First-principles data

rev-vdW-DF2 gives the surface reaction N2H4(ads) → NH2NH(ads) + H(ads) on Ir(211) precovered with 1.6 ethylcyclopentadienyl groups per nm² (surface cell area 1.82 nm²) (remark: this method missed its lab check on clean surfaces' barriers; any barrier to entering the layer is left out) an apparent activation energy relative to the gas-phase reactant of -1.07 eV.

rev-vdW-DF2 predicts that the reaction HCOOH* → HCOO* + H* on Mo(321) precovered with 9.0 CO per nm² (1.11 nm² cell) (remark: this method missed its lab check on clean surfaces' barriers; the layer has a lower arrangement that the search missed; the search may have missed a lower arrangement of the layer; any barrier to entering the layer is left out) has an apparent activation energy relative to the gas-phase reactant of -0.51 eV.